Computed values

At the r²SCAN+rVV10 level, a (001)-oriented surface of As2Ba2O8Pd (C2/m) shows an ionisation energy of 5.52 eV.
According to r²SCAN+rVV10, barium phosphide (BaP3) (C2/m) has a ρ of 3.95 g cm⁻³, a decomposition energy ΔE_d (compound minus competing phases) of 31 meV per atom and an E_coh per atom of 4.03 eV per atom.
According to r²SCAN, Fe14CoSi (Cmmm) has a maximum local moment m_max of 2.80 Bohr magnetons, a magnetization of 2.40 T, an absolute DOS spin polarization at E_F of 42 % and a magnetic energy difference ΔE = E_other − E_FM (lowest-energy other order) of 98 meV per magnetic atom.
According to r²SCAN+U, suzukiite (BaO7Si2V) has a ΔE_f of -3.08 eV per atom.
According to r²SCAN, a (102)-oriented surface of calcium manganese iron germanide (CaMnFeGe2) (P4/nmm) has a surface energy per unit area of 1.14 J/m^2.
According to r²SCAN, Dy3CrS6 (Pnnm) (remark: 4f moments left out; the magnetic order is undecided) has a magnetic moment per atom of 0.30 μ_B/atom.
According to r²SCAN, the (010) surface of Bi3AlSb2O11 (Pc) has a surface energy per unit area of 0.88 J/m^2.
According to r²SCAN, a (213)-oriented surface of ClF4Na (I4/mcm) (remark: may be polar) has a surface energy per unit area of 0.32 J/m^2.
At the r²SCAN level, a (001)-oriented surface of SmMoFe11 intermetallic (Imm2) shows a surface energy per unit area of 2.17 J/m^2.
At the r²SCAN level, calcium gallium germanide (Ca2Ga7Ge) (P4mm) shows a ρ of 5.27 g cm⁻³, an E_coh per atom of 3.17 eV per atom and a D(E_F) of 0.217 per eV per atom.
At the diffusion Monte Carlo on cohesion (with LDA's fixed nodes) level, Mg3NF3 (Pm-3m) shows a DMC cohesive energy of 4.55 eV per atom.
At the r²SCAN level, a (001)-oriented surface of Zr3Tc2Zn intermetallic (P4/mmm) shows a surface energy per unit area of 1.61 J/m^2.
According to GLLB-SC, SSc2Se2 (C2/m) has a calculated E_g (GLLB-SC) of 1.69 eV.
At the derived from the RPA on formation and cohesion (on r²SCAN's orbitals) level, titanium vanadium carbide (TiVC) (I-42d) shows a gravimetric heat of formation (RPA, exothermic positive) of 1.517 kJ/g.
At the r²SCAN level, GaAlN2 (P3m1) shows a bulk elastic modulus of 204 GPa.
According to HSE, bismuth manganese scandium oxide (Bi2MnScO6) (C2/c) has a calculated E_gap of 3.43 eV.
According to r²SCAN, Sr3Al2O6 (I4/mmm) has a magnetic moment per atom of 0.00 μ_B/atom.
According to r²SCAN, a (100)-oriented surface of Nb6Sn5 intermetallic (Immm) has a surface energy per unit area of 1.59 J/m^2.
According to AFQMC on cohesion (with the RPA's size correction), rubidium tin chloride (Rb2SnCl6) (Fm-3m) has a cohesive energy from auxiliary-field quantum Monte Carlo of 3.245 eV per atom and a fraction of the cohesive energy due to electron correlation of 33 %.
At the AFQMC on cohesion (against r²SCAN+rVV10) level, sodium copper phosphide (Na2CuP) (Cmcm) shows a change in cohesive energy on going from DFT to auxiliary-field QMC of -0.13 eV per atom.
According to r²SCAN, Te (P-3m1) has a magnetic moment per atom of 0.00 μ_B/atom.
At the r²SCAN level, Ca2RhCu3 intermetallic (Cm) shows an atomic volume of 18.2 Å3/atom.
At the r²SCAN level, a (001)-oriented surface of Cu2LiPS4 (I-42m) shows a surface energy per unit area of 0.47 J/m^2.
According to PBEsol+DMFT at 600 K with U = 4.5 eV and a fixed double counting, paramagnetic, Nb6Mo5Rh intermetallic (Immm) (u: 4.5, double counting: fixed, kelvin: 600) has a PM-state E_gap (DMFT) of 0.0 eV, a mass enhancement m*/m from DFT+DMFT of 1.10, a DMFT-calculated electronic heat capacity coefficient per f.u. of 18.1 mJ/(mol K²), a DMFT long-time local moment along one axis in the paramagnetic state, maximum over sites of 0.10 Bohr magnetons and a largest instantaneous local magnetic moment along one axis from DMFT of 1.76 Bohr magnetons.
At the r²SCAN level, B2C3Th2 (C2/m) shows a magnetic moment per atom of 0.00 μ_B/atom.
At the r²SCAN+DMFT at 600 K with a fixed double counting level, Ba2NdCu3O6 (P4/mmm) (remark: 4f levels left out) shows a minimum of the magnetic-ion character at the VBM and at the CBM (DMFT, 0 if gapless or if the gap is set by a wide band) of 0.00 %.
At the r²SCAN+rVV10 level, a (100)-oriented surface of thallium gallium telluride (TlGaTe2) (I4/mcm) shows a surface energy per unit area of 0.32 J/m^2.
At the r²SCAN level, Fe3Ge2 (R-3m) shows a bulk elastic modulus of 123 GPa.
According to r²SCAN+rVV10, a (021)-oriented surface of O13Pb4Sb2Ti2 (P1) has a surface energy per unit area of 1.16 J/m^2.
According to r²SCAN+U, calcium chromium fluoride (CaCrF6) (R-3) has a ρ of 2.99 g cm⁻³ and a decomposition energy ΔE_d (compound minus competing phases) of -20 meV per atom.
At the r²SCAN+U level, Ge2Mo2O7 (C2/m) shows a bulk elastic modulus of 157 GPa.
According to r²SCAN, a (01-12)-oriented surface of sodium nitride (NaN3) (R-3m) has a surface energy per unit area of 0.16 J/m^2.